DFT results

We ran PBEsol (partly with r2SCAN force constants) + T-matrix and Boltzmann transport on niobium on the silicon site in 4H-carborundum [P6$_3$mc] (4H, Si(k) site, q = +1, defect concentration 1×10²⁰ cm⁻³, T = 300 K, RTA, free-carrier scattering neglected) (remark: the same calculation in r2SCAN missed its lab check on dopants that give free carriers; the defect's scattering is probably a little low; from a small supercell, whose images affect the defect strongly) and found that its ν at 50% cumulative κ$_L$ is 2.6 THz and its phonon mean free path at 50% cumulative thermal conductivity is 1400 nm.